DFT results

crystal, space group, functional, mean atomic volume [Å^3/atom]
tetragonal rhenium silicide (Re2Si), "I4/mmm, no. 139", DFT (r2SCAN), 13